As measured, unstrained AgNbO3 (perovskite) has a band gap of 2.8 eV.
Q: What does DFT-PBEsol give for cubic perovskite AgNbO3 (on the lattice of NaNbO3)?
A: The calculated band gap is 1.40 eV.

Task: estimate the HSEsol result for SnGeO4 (Cmmm, no. 65) (+1.5% uniaxial strain along [001]).
Answer: calculated band gap 2.63 eV